formula & symmetry & case & theory & remark & result & lab value \\
\hline
CsRbOsO$_{4}$ & I-4 & (1 0 0) facet, 6.6 Å slab & hybrid DFT (HSE06) & - & electron affinity 1.70 eV & - \\
ordered In$_{1.5}$Ga$_{1.5}$S$_{4}$ & Imm2 & neutral $\mathrm{V_{In}}$ (6-fold site), 28-atom supercell, elemental reference states & DFT (r2SCAN) & - & formation energy 0.14 eV & - \\
Mg$_{2}$Sc$_{6}$N & Fm-3m & - & hybrid DFT (HSE06) & doubtful: it includes the strain energy of another functional's geometry & formation energy -0.48 eV/atom & - \\
AgCuAl$_{2}$Te$_{4}$ & I-42m & - & N12 & doubtful & mean electronic relative permittivity 9.089; long-wavelength refractive index (mean over directions) 3.015 & - \\
ordered WSe$_{1.5}$Te$_{0.5}$ & P2/m & two-dimensional (2D) nanosheet, 1 ML & rVV10 & - & cleavage energy 0.46 J/m2 & - \\
NaIBr$_{3}$ & P-1 & (1 0 0) facet, 11.1 Å slab & N12-SX & - & computed band gap 2.42 eV & - \\
PdNiTe & Pnma & - & PET-OMat-S (machine-learned potential) & - & volume 17.0 Å³/atom & - \\
Ag12In6Sn & R-3 & neutral In-on-Ag antisite (10-fold site), 38-atom cell, from the pure elements & DFT-PBEsol & - & formation energy -0.08 eV & - \\
Ti$_{2}$TaAl$_{3}$ & Cmmm & (0 1 0) facet, 11.9 Å slab & DFT (r2SCAN) & - & density of states within about 0.2 eV of the Fermi level 0.675 states/eV per atom & - \\
Ga5P2As3 & Imm2 & - & DFT (r2SCAN) & - & hole mass (harmonic mean over directions) 0.180 m_e & - \\
MgPb$_{7}$SeS$_{7}$ & Cm & - & DFT-PBEsol & - & hole mass (harmonic mean over directions) 0.262 m_e; energy of mixing from MgPb7Se8 and MgPb7S8 in the C2/m structure 2.631 meV/atom & - \\
YB2C & Pbam & (010) surface, 13.6 Å film & optB86b-vdW & - & work function 3.45 eV & - \\
ordered MnAl$_{0.75}$Ga$_{2.25}$ & P2/m & - & DFT-PBEsol & - & mean distance from Ga to its 2 nearest neighbours 2.440 Å; mean distance from Al to its 2 nearest neighbours 2.394 Å & - \\
ordered Hf$_{0.2}$Ti$_{0.8}$N & Immm & (0 1 0) facet, 6.4 Å slab & DFT-PBEsol & - & density of states within about 0.2 eV of the Fermi level 0.400 states/eV per atom & - \\
BaMgAuGa$_{2}$ & Imm2 & (1 0 0) facet, 6.7 Å slab & r²SCAN+SOC & doubtful & density of states within about 0.2 eV of the Fermi level 0.584 states/eV per atom & - \\
AlSb & P42/mnm & (110) surface, 13.3 Å film & hybrid DFT (HSE06) & - & computed smallest direct gap 1.228 eV & bulk AlSb (phase not stated): smallest direct gap = 2.3 eV (298 K, at zone centre) \\
Hf$_{2}$Rh$_{2}$In & P4/mbm & - & DFT-PBEsol & - & formation energy -0.71 eV/atom & - \\
BaSc$_{2}$Pt$_{2}$ & I4/mmm & - & DFT-PBEsol & - & density of states within about 0.4 eV of the Fermi level 0.819 states/eV per atom & - \\
Ti$_{3}$AlO & Cmcm & (1 1 0) facet, 8.7 Å slab & DFT-PBEsol & - & density of states within about 0.2 eV of the Fermi level 0.993 states/eV per atom & - \\
ordered In$_{0.1}$Ga$_{0.1}$Al$_{0.8}$As$_{0.4}$Sb$_{0.6}$ & Pm & - & DFT (r2SCAN) & - & formation energy -0.34 eV/atom & - \\
Ca2IrPd3Ga4 & C222 & Sn substituting for Ga (site 1 of 3), 1 in 12 & r²SCAN+SOC & doubtful: it includes the strain energy of another functional's geometry & substitution energy 0.32 eV & - \\
ordered Sc$_{0.5}$In$_{0.25}$Al$_{0.25}$N & P4/mmm & (1 1 0) facet, 11.1 Å slab & r²SCAN+D3(BJ)-ATM & - & surface energy 1.21 J/m2 & - \\
Hf2Te3Se3 & Pm & - & BEEF-vdW & - & formation energy -0.78 eV/atom & - \\
Mg$_{3}$Ir$_{2}$Cu & Cmmm & (1 0 0) facet, 8.6 Å slab & DFT (LDA) & - & computed band gap 0.00 eV & - \\